DFT results

NaLiSnF6 (P312)
functional: PBEsol
elastic stiffness c33: 88.35 GPa
elastic stiffness c44: 31.98 GPa
νH: 0.278
polycrystalline longitudinal elastic wave velocity vl: 4.588 km/s
transverse acoustic velocity vT in polycrystalline form: 2.544 km/s
Debye temperature ΘD from the average sound velocity: 365.5 K

Ba₄N₂FI (R-3m)
functional: LDA
calculated lowest direct band-gap energy E_dir: 0.949 eV

ordered Sc₀.₅Al₀.₅N (C2/m)
functional: PBEsol
cell volume per atom: 9.8 A^3/atom

CsK₂OI (P4/mmm)
functional: LDA
remark: doubtful: it includes the strain energy of another functional's geometry
energy relative to the composition-weighted average of K₃OI and Cs₃OI in their Pm-3m forms: 24.21 meV atom⁻¹

ordered Mg₀.₅Cd₀.₅PtIn (P-4m2)
functional: r2SCAN+SOC
electronic DOS in a window of about ±0.2 eV centered on the Fermi energy: 0.405 states/eV per atom

NaYSSe (R3m)
functional: PBEsol+D3(BJ)+SOC
remark: without LO-TO splitting
highest-frequency Γ mode without LO–TO splitting: 267 cm⁻¹

La₂Rh₂Ag (P2/m), (001) plane strained biaxially by +2.4%, remaining dimensions unchanged
functional: PBEsol
remark: doubtful: it relaxed to a cell whose proportions differ from the given one's by over 8%
lowest optical phonon frequency at Γ (imaginary shown as negative): 43.24 cm⁻¹

MoWSe2Te2 (P-6m2)
functional: PBEsol
calculated lowest direct band-gap energy E_dir: 0.403 eV

NaYRuH₆ (F-43m), (111) plane strained biaxially by -2.4%, remaining dimensions unchanged
functional: r2SCAN
average nearest-neighbor distance ⟨dNN⟩: 1.852 Å
d_min(Na–first shell): 2.414 Å
maximum distance from Na to its first-shell neighbors: 2.455 Å

ordered LiSrBr₀.₅Cl₂.₅ (P1)
functional: MACE-MPA-0 (machine-learned potential)
cell volume per atom: 27.3 A^3/atom

MgScTiCSn (Pmmm)
functional: PBEsol+DMFT
largest screened d-shell local moment in the paramagnetic phase: 0.340 Bohr magnetons
max. d-shell μ_inst: 1.628 Bohr magnetons
ratio of the quasiparticle effective mass to the band mass: 1.298

BaB₂HfO₆ (R-3), uniaxial [11-20] strain of +2%
functional: HSE06
lowest optical phonon frequency at Γ (imaginary shown as negative): 78.92 cm⁻¹

HfSn₃S₆Se₂ (C2/m)
functional: PET-OMat-S (machine-learned potential)
lowest optical phonon frequency at Γ (imaginary shown as negative): 36.63 cm⁻¹

SrPtAs₂O₈ (C2/m)
functional: LMBJ
remark: doubtful
hole conductivity effective mass (directional harmonic mean): 3.055 mₑ

Ca₃GaN₃ (P4/mmm)
functional: r2SCAN
electronic DOS in a window of about ±0.2 eV centered on the Fermi energy: 0.196 states/eV per atom

Ti₆In₂O (P4/mmm)
functional: PBEsol
elastic stiffness c33: 154.5 GPa
elastic stiffness c44: 75.93 GPa
νH: 0.368

Pd₃Al (Pm-3m), lattice fixed to that of Pd₃In
functional: MACE-MPA-0 (machine-learned potential)
lowest optical phonon frequency at Γ (imaginary shown as negative): 73.91 cm⁻¹

TiMo₃S₂Se₆ (P3m1), under biaxial strain of -1.5% in the (0001) plane
functional: rVV10
electronic DOS in a window of about ±0.4 eV centered on the Fermi energy: 0.186 states/eV per atom
elastic strain energy: 5.912 meV atom⁻¹
average in-plane stress (tensile positive): -3.035 GPa

SbSO (I4/mmm), +2% uniaxial strain along [110], other dimensions held
functional: HSE06
remark: doubtful
calculated bandgap: 0.34 eV

Cu2NiCo (P4/mmm)
functional: r2SCAN
electronic DOS in a window of about ±0.4 eV centered on the Fermi energy: 0.806 states/eV per atom
spin polarisation in the vicinity of the Fermi level: -65.40 %
frequency of the highest optical mode at Γ in the computed cell: 286.0 cm⁻¹
maximum site-projected spin moment: 2.086 Bohr magnetons

φ-AgIn2 (I4/mcm), -4.5% biaxial strain in the (110) plane
functional: r2SCAN
perpendicular strain ε⊥ along the (110) normal: 5.496 %

VFe₄ (I4/mmm)
functional: PBEsol
remark: doubtful
cell volume per atom: 11.2 A^3/atom

orthorhombic CsPbBr₃, uniaxial [100] strain of +1.2%
functional: r2SCANh+SOC
calculated lowest direct band-gap energy E_dir: 3.404 eV

Nb₂PbC (P6₃/mmc)
functional: HSE12
calculated bandgap: 0.00 eV